DFT results

Calculations on Li2NiF4 in Imma with HSE06 yield a computed energy gap of 6.35 eV.

Calculations on C6H7NO3S in Pca2_1 with HSE06 yield a computed energy gap of 5.52 eV.